DFT results

1. P42/nmc HfO2 containing 12.5 cation% Ta and compensating cation vacancies on 3.12% of the cation sites, relaxed lattice parameters and positions (zero stress), one Hf27Ta4O64 SQS, no configurational averaging: DFT-r2SCAN (remark: not checked against measurements; the tetragonal cell is distorted, and is tetragonal only on average) tr(ε_∞)/3 4.78
2. the gas-phase dissociative electron attachment e⁻ + HfCpH → HfCp + H⁻: CCSD(T)//ωB97X-D3(BJ) (remark: not checked against measurements; a ground state's spin is unsure; a structure keeps a stray imaginary mode; spin-contaminated) minimum energy thermochemically required for the reaction at 0 K 2.22 eV
3. Cu: DFT-r2SCAN (remark: not checked against measurements) contribution of open sheets to the total Fermi surface area 100 %
4. near-interfacial V_O in an amorphous Al2O3/SiO2 bilayer, both layers amorphous, 1.2 angstroms inside the Al2O3 (amorphous) from interface 1: DFT-r2SCAN (remark: one site in one model; shallow levels aren't counted; a nearby site is lower; a lower state of another sort isn't counted; includes a wider rearrangement of the stack; a lower structure may be missing) stable charge state at the VBM of amorphous Al2O3 2 e, thermodynamically stable charge state for E_F at the a-Al2O3 CBM 0.00 e
5. cleavage of hydrogen from surface-bound C2H4, with CH2CH and H both staying adsorbed, on θ-CuAl2(001) terminated by aluminum: harmonic transition-state theory on RPBE//rev-vdW-DF2 log10 of the rate constant of the forward reaction in s⁻¹ at 200 °C -1.5, log10 of the rate constant of the forward reaction in s⁻¹ at 300 °C 1.0, log10 of the rate constant of the forward reaction in s⁻¹ at 400 °C 2.8, log10 of the reverse rate constant in s⁻¹ at 300 °C, per site at unit coverages 1.4, log₁₀ of the surface reaction probability per collision from the gas phase at 300 °C -10.0
6. clean W(110), reaction SiH3(NiPr2) → SiH2(NiPr2)* + H* (SiH3(NiPr2) = (diisopropylamino)silane) at a full inhibitor layer of aniline (bound by aniline → C6H6N* + ½ H2; 2.0 per nm²), lateral cell area 1.48 nm², under 10 Pa of gas: transition-state theory on r2SCAN+rVV10 (remark: not checked against measurements; assumes that the H is carried off; with estimated vibrations) log10 of the net rate per site in s⁻¹ at 150 °C, ignoring competing reactions 4.3, log10 of the net rate per site in s⁻¹ at 250 °C, ignoring competing reactions 4.3, log10 of the net rate per site in s⁻¹ at 350 °C, ignoring competing reactions 4.3
7. gas-phase BCl3 + AlH3 ligand-exchange product complex before dissociation into BHCl2 and AlH2Cl, singlet spin state: ωB97X-D3(BJ) Al–Cl distance (bond formed in the reaction) 2.08 Å, MBO(Al–Cl) for the bond formed during the reaction 1.22
8. additional O atom in a-Ta4N5, one cell, most stable site, distances to neighboring Ta atoms 1.96, 2.12 and 2.14 Å, without ZPE correction: RPBE on rescaled r2SCAN geometries (remark: not checked against measurements; a most stable site has a host atom moved to another place, and a lower one may have been missed; a learned potential made the glass) dissolution energy per atom from gaseous triplet O2 at the most stable site -3.71 eV
9. CH3C(CH2)N on Si-terminated NiSi2(111): optB88-vdW//rev-vdW-DF2 (remark: the same calculation in rev-vdW-DF2 missed its lab check) formation energy E_f with respect to gaseous CH4, NH3 and H2 2.43 eV
10. 4H-SiC, N-N pair (N_i–N_i), 4H polytype, charge +1, spin 1/2, about C1 symmetry, nucleus: C with 2 N at 1.39 to 1.43 Å and 3 Si at 1.90 to 2.24 Å, 1.43 Å from the atom with the most spin: r2SCAN on HSE06 geometries (remark: this charge is never the stable one; in a test radical the isotropic part was over 25% off the all-electron value) ¹³C isotropic hyperfine parameter a_iso -3.12 MHz, dipolar part of the ¹³C hyperfine interaction, (A∥ − A_iso)/2 19.5 MHz
11. cyclo[C(CHCH)CCHCHCHCH]_ads → cyclo[C(CCH)CCHCHCHCH]_ads + H_ads at the ruthenium (10-15) surface: r2SCAN+rVV10//rev-vdW-DF2 (remark: not checked against measurements) reaction energy with each species adsorbed separately -0.43 eV
12. amorphous In-Ga-Zn-O (In:Ga:Zn = 1:3:6), O atom (bonded to 2 Ga and 2 Zn at 1.85 to 2.16 Å), defect-free quenched configuration #3: LAK on r2SCAN geometries (remark: such values missed their lab check; a learned potential made the glass) oxygen-17 quadrupolar coupling C_Q 3.63 MHz
13. capacitor at V = 0 (film: wurtzite Al0.67Sc0.33N (0001), both electrodes: TiN (111) with Ti termination), monodomain ordered-alloy ferroelectric (zigzag minority-cation chains) 6 cation layers thick, B1 TiN constrained to its in-plane lattice, abrupt interfaces: r2SCAN+rVV10 (remark: not checked against measurements; the electrode is strained by up to 5.6%; the film is so thin that its interfaces distort its middle) zero-field surface-normal polarization of the local structure at mid-thickness (layered hexagonal P6₃/mmc phase taken as P = 0) 112.9 μC/cm2, electric displacement D at the film center 118.5 μC/cm2, through-thickness strain in the middle of the film relative to bulk strained to the same in-plane lattice 0.9 %
14. one Pt atom on free-standing monolayer 1H-NbS2 with two S vacancies, one in each face and as close as they can be, at the transition state for passing through: rev-vdW-DF2 absolute out-of-plane displacement from the sheet mid-plane 0.00 Å, Bader partial charge of platinum -0.88 e, Hirshfeld atomic spin moment, Pt 0.00 Bohr magnetons, total magnetic moment 0 Bohr magnetons, nearest-neighbor Pt–Nb distance 2.43 Å, structural deformation energy of the sheet 1.05 eV
15. an adlayer of SiCl on Si-terminated Mo5Si3(110), 1.01 nm² cell: rev-vdW-DF2 work function at an adsorbate density of 4.0 nm⁻² 5.38 eV, q_Bader per adsorbate (average, 4.0 nm⁻²) -0.07 e, work function at an adsorbate density of 6.0 nm⁻² 5.55 eV, q_Bader per adsorbate (average, 6.0 nm⁻²) -0.05 e, work function at an adsorbate density of 7.0 nm⁻² 5.51 eV, q_Bader per adsorbate (average, 7.0 nm⁻²) -0.05 e
16. CH3CCH* dissociation into CH3C* and CH* on the Al/Ni-terminated NiAl(110) surface: rev-vdW-DF2 (remark: not checked against measurements) reaction energy with each species adsorbed separately 0.70 eV
17. baddeleyite-type HfO2, vacancy-Nb pair (V_O–Nb_Hf), 4-fold Hf-coordinated O site, mean distance 2.20 Å, total magnetic moment 2 μB for q = -1 and 1 μB for q = -2: DD-r2SCAN (remark: such barriers missed their lab check, and real ones can be far lower) electron capture barrier E_b (classical, CCD, initial charge state q = -1) 0.01 eV, electron capture barrier from Marcus theory (initial charge state -1) 0.01 eV
18. an O vacancy in amorphous In-Ga-Zn oxide (In:Ga:Zn = 2:3:1), mean over 3 sites with 2 In + 1 Ga around the O site: DFT-HSE06 (remark: a learned potential made the glass; probably too shallow; leaves out levels buried in the valence band; some of its traps are shallow in r2SCAN, and may ionise in a larger cell) occupied Kohn–Sham defect level relative to the CBM, q = 0 -1.12 eV
19. CrB-type ScSi, (010) single crystal, transport along [001], fully diffuse surface scattering (p = 0): r2SCAN + a Boltzmann size-effect model (remark: not checked against measurements; its bulk resistivity comes from a calculation that missed its lab check) 295 K resistivity of a square nanowire, 5 nm × 5 nm cross-section 16.3 μΩ-cm, 295 K resistivity of a square nanowire, 10 nm × 10 nm cross-section 12.5 μΩ-cm, 295 K resistivity of a square nanowire, 20 nm × 20 nm cross-section 10.6 μΩ-cm
20. hydrogenated amorphous silicon nitride (a-SiN:H, 20 at.% H, Si44N62H26 supercell), reaction Si-H + H2S → Si-SH + H2 of one molecule with one Si-H bond, at one 1.48 Å bond picked for a low transition state, with the attacked Si bonded to 1 H and 3 N, and the leaving H to 1 Si, at the transition state: r2SCAN+rVV10 (remark: the glass is a bond-switching model; other bonds change too) partial charge of the attacked silicon from Bader analysis 2.98 e, Bader charge on the leaving H atom -0.20 e, Bader charge of the sulfur from the molecule -0.57 e, Bader charge on the transferred H atom 0.05 e
21. α-cristobalite SiO2(101) with a single-silanol density of 4.9 nm⁻², band of the S-H stretch of SH bonded to Hf (one mode per cell) at the reacting site after the step O-HfCl3* + H2S → O-HfCl2(SH)* + HCl (earlier: HfCl4 binds at O-H and loses Cl as HCl), cell area 1.6 nm²: rev-vdW-DF2 (remark: such values missed their lab check in r2SCAN+rVV10; the product may have lower forms) harmonic normal-mode frequency 2568 cm⁻¹
22. a free-standing (112) film of 8 cation layers cut from tetragonal (P42/nmc) ZrO2, indexed on a 3.6 × 3.6 × 5.2 Å cell, with 1 HF taken up on each face per 37 Å² cell: LDA on r2SCAN+rVV10 geometries (remark: not checked against measurements; it may have no barrier to the lower form; only metastable) surface energy per unit area (mean of both faces, relative to the crystal and free HF at 0 K) 0.58 J/m2, E_form from bulk monoclinic P21/c and free molecular HF at 0 K 223.6 meV per cation, mean HF uptake energy per molecule, relative to the adsorbate-free film (negative if downhill) -2.798 eV
23. gaseous TaCl2Br3⁻, doublet, anion of: tribromodichlorotantalum: ωB97X-D3(BJ) shortest center-to-ligand Ta-Cl distance 2.312 Å, largest Ta–Cl separation between centre and ligand 2.394 Å, shortest center-to-ligand Ta-Br distance 2.478 Å, largest Ta–Br separation between centre and ligand 2.552 Å, narrowest Br–Ta–Br angle 90 deg, max. bond angle Br-Ta-Br 115 deg
24. CH3Br* on γ-TiAl(110) with Al termination: detailed balance with unit sticking on r2SCAN+rVV10//rev-vdW-DF2 (remark: the same calculation in rev-vdW-DF2 missed its lab check on binding energies; the slab's lower magnetic state isn't used) common logarithm of the desorption rate coefficient k_des in s⁻¹ at 200 °C 11.0, common logarithm of the desorption rate coefficient k_des in s⁻¹ at 300 °C 11.5, common logarithm of the desorption rate coefficient k_des in s⁻¹ at 400 °C 11.8
25. gas-phase ligand exchange Ru(EtCp)2 + AlCl3 → Ru(EtCp)Cl + Al(EtCp)Cl2: PBE0-D3(BJ)//ωB97X-D3(BJ) (remark: not checked against measurements) 298 K enthalpy of the transition structure for elementary step 1 of 2 on the singlet PES relative to infinitely separated reactants 37.4 kJ mol⁻¹
26. clean Au(111), ordered monolayer of the alkyne C20H38 (R-C≡CH → RCC* + ½ H2, R = octadecyl): rev-vdW-DF2 (remark: not checked against measurements; without the herringbone reconstruction; a small difference, which magnifies errors) ΔE per added molecule (3.92 → 4.58 molecules/nm², ΔE < 0 favorable) -1.5 eV, ΔE per added molecule (4.58 → 5.49 molecules/nm², ΔE < 0 favorable) -1.2 eV
27. gas-phase reaction GeCl3(OEt) → GeCl3(OH) + C2H4: ωB97M-V//PBE0-D3(BJ) (remark: not checked against measurements) molar enthalpy of reaction, Δ_rH_m, at 298 K 62.1 kJ mol⁻¹, Δ_rG (298 K, 1 bar) 13 kJ mol⁻¹, Δ_rG (500 K, 1 bar) -23 kJ mol⁻¹, Δ_rG (700 K, 1 bar) -59 kJ mol⁻¹
28. Si, Se-vacancy complex (V_Si–Se_Si), charge -1, spin 1/2, about Cs symmetry, nucleus: Si with 4 Si at 2.36 Å, 4.05 Å from the atom with the most spin, mean of 2 alike: PBEsol on HSE06 geometries (remark: not a gapped ground state in this method; sensitive to the k-mesh; rough, as it's sensitive to the k-mesh; the isotropic part lacks core polarization) ²⁹Si isotropic hyperfine coupling constant -9.88 MHz, A_dip(²⁹Si) (A∥ = A_iso + 2A_dip) -1.39 MHz
29. B-doped wurtzite AlN with B on 8.33% of cation sites, film orientation (0001), -2% biaxial strain, Al44B4N48 simulation cell, one quasi-random structure: r2SCAN+rVV10 (remark: not checked against measurements) longitudinal wave velocity along the c axis at constant electric displacement 11.61 km s⁻¹
30. slab model of the orthorhombic Pca21 Hf0.5Zr0.5O2 (011) surface (free-standing, 8 cation layers), polar c axis, alternating Hf/Zr planes, F⁻ and H⁺ added to the positive and negative faces respectively, 1 of each per 37 Å² surface cell: HSE06 on r2SCAN+rVV10 geometries (remark: this method missed its lab check; sensitive to the arrangement of H; the k-mesh can miss a band edge) IE from the bulk valence band edge (P⁺ face) 9.46 eV, ionisation energy from the bulk band edge (polarisation's negative face) 6.79 eV
31. oxygen interstitial (O_i) in amorphous InGaZnO4, at a site where it rests at charge 0 as a peroxide ion, with O bonded to Ga at 1.96 Å, Zn at 2.07 Å, In at 2.38 Å, and O bonded to Ga at 2.05 Å, Ga at 2.12 Å, In at 2.38 Å, Fermi level at the conduction band minimum, against ½O2: HISS (remark: a learned potential made the glass; not checked against measurements, and a related check on crystals missed; a single hole may be bound too weakly; one site in one model; includes a lasting rearrangement of the glass) defect formation energy E^f[X^q] for q = -1 -0.29 eV
32. reaction [BF3–F]⁻(aq) + H2O (B–F bond scission), pure water, 3 explicit water molecules added, direct reaction, no adduct formed: ωB97M-V/SMD//B3LYP-D4 (remark: this method missed its lab check) contribution of the gas-phase electronic energy to Δ‡G at T = 25 °C 129.0 kJ mol⁻¹, contribution of implicit solvation to the free energy of activation at 25 °C -15.0 kJ mol⁻¹, ΔZPE term of the free-energy barrier ΔG‡ at 25 °C -8.0 kJ mol⁻¹, thermal correction to ΔH‡ at 25 °C (ZPE not included) 10.3 kJ mol⁻¹, entropic contribution (−TΔS‡) to the Gibbs free energy of activation at 25 °C 16.1 kJ mol⁻¹